DFT results

1. bilayer of PtSSe (S-Pt-Se from the bottom) on H-MoTe2 sliding from AbA BcA to AbA CaB stacking, site letters run upward, cations lowercase and anions uppercase, layers constrained to equal in-plane lattice constants: r2SCAN+rVV10 (remark: not checked against measurements) lattice constant 3.571 Å, biaxial strain of the H-MoTe2 layer 0.99 %, biaxial strain of the PtSSe (S-Pt-Se from the bottom) layer -0.98 %, magnitude of the electrostatic potential step across a lone PtSSe layer on this lattice 0.736 V, change in the electrostatic potential step (vacuum above minus below) 174.7 mV, switchable 2D polarization (half the magnitude of the change in the vertical dipole per area) 0.773 pC/m
2. parallel-stacked bilayer MoSe2 along the AbA BcB → AbA CaC sliding path, under +1% biaxial strain, stacking listed bottom to top, anions in uppercase: optB86b-vdW (remark: not checked against measurements) lattice constant (fixed at the lone layer's with this strain) 3.324 Å, change in the electrostatic potential step (vacuum above minus below) 112.3 mV, switchable 2D polarization (half the magnitude of the change in the vertical dipole per area) 0.497 pC/m, 2D elastic constant C11 of one layer 107.9 N/m, 2D elastic constant C12 of one layer 23.8 N/m
3. 5-layer stack of WS2 in AbA CaC BcB CaC AcA stacking, sites labeled bottom to top, uppercase for anions and lowercase for cations: optB86b-vdW (remark: not checked against measurements) lattice constant (fixed at the lone layer's) 3.168 Å, interlayer binding energy (per interface) 25.18 meV/Å², electrostatic potential step (vacuum above minus below) 57.5 mV, out-of-plane 2D polarization (positive upward) 0.509 pC/m
4. 5-layer stack of BN in Ab Ca Ab Ca Ab stacking, sites labeled bottom to top, uppercase for anions and lowercase for cations: r2SCAN+rVV10 lattice constant (fixed at the lone layer's) 2.498 Å, electrostatic potential step (vacuum above minus below) 0.0 mV, out-of-plane 2D polarization (positive upward) 0.000 pC/m
5. antiparallel bilayer of WSi2N4 sliding from AbBcBbA BaAcAaB to AbBcBbA CbBaBbC stacking, sites labeled bottom to top, uppercase for anions and lowercase for cations: optB86b-vdW (remark: not checked against measurements) lattice constant (fixed at the lone layer's) 2.908 Å
6. parallel SnSe2-on-ZrSe2 heterobilayer sliding from the AbC AbC to the AbC BcA configuration, site letters run upward, cations lowercase and anions uppercase, layers constrained to equal in-plane lattice constants: rev-vdW-DF2 (remark: not checked against measurements) lattice constant 3.803 Å, change in the electrostatic potential step (vacuum above minus below) -54.6 mV, switchable 2D polarization (half the magnitude of the change in the vertical dipole per area) 0.242 pC/m
7. an α-In2Se3-type monolayer of In2Se3, at -4% biaxial strain, relaxed from a polar start, fourfold metal below and sixfold above: r2SCAN+rVV10 (remark: not checked against measurements; another form is lower than the polar one) lattice constant 3.870 Å, thickness between its outer atomic planes 6.96 Å, height of the middle anion above the metals' mean 0.384 Å, out-of-plane 2D polarization (positive upward) -12.48 pC/m, electrostatic potential step (vacuum above minus below) -1.410 V, mean in-plane 2D stress (positive if tensile) -4.95 N/m
8. parallel bilayer GaSe (lower)/PtSe2 (upper) under interlayer sliding (initial stacking AbbA BcA, final stacking AbbA CaB), site letters run upward, cations lowercase and anions uppercase, layers constrained to equal in-plane lattice constants: optB86b-vdW (remark: not checked against measurements) lattice constant 3.741 Å, change in the electrostatic potential step (vacuum above minus below) 122.6 mV, switchable 2D polarization (half the magnitude of the change in the vertical dipole per area) 0.543 pC/m